Within r²SCAN, a V_O filled by two H in amorphous In-Ga-Zn-O, In:Ga:Zn = 5:1:3 (remark: a learned potential made the glass; not checked against measurements) is found to have a standard deviation over sites of the lowest single-hop migration barrier for H moving between metal atoms, charge state 0 of 0.53 eV.
a-InGaZnO4 (cooled at 3 K/ps) with interstitial H was studied in HSE06 (relaxed in HSE06) (remark: a learned potential made the glass; not checked against measurements; only 11 of 32 sites gave a value; in r2SCAN it would probably ionise first at some sites; a larger cell would probably lower r2SCAN's barrier at most sites), where its standard deviation over sites of the lowest single-hop barrier, charge -1, from H on metal to a hydroxyl equals 0.47 eV.